Calculated properties

## Ba₃(BO₃)P(0001) surface (P6₃/mmc, No. 194), outermost layer half a plane of P, subsurface Ba
DFT (r2SCAN) results
occupied surface-state energy relative to the VBM: 0.84 eV
surface LUMO depth below the bulk conduction band minimum: 0.60 eV
direction-averaged surface stress (tensile positive): -0.3 N/m

## hexagonal InGaO₃(10-11) surface, outermost layer half a plane of In, subsurface 2 O
DFT (r2SCAN) results
occupied surface-state energy relative to the VBM: 0.29 eV
surface LUMO depth below the bulk conduction band minimum: 0.23 eV
direction-averaged surface stress (tensile positive): 0.9 N/m